Simulation summary

Compound  System  Functional  Remark  TS Ru···C distance (bond cleavage) [Å]  Transition-state imaginary-mode wavenumber with immobile slab atoms, sign dropped [1/cm]  net Bader charge of the adsorbate at the transition state [e]  Zero-point energy contribution to the forward activation barrier [eV]
Ru(tmm)(CO)3* → Ru(CO)3* + tmm* on the Ru(0001) surface  tmm: trimethylenemethane  rev-vdW-DF2  DFT didn't follow the whole path  2.17  141  -1.18  -0.06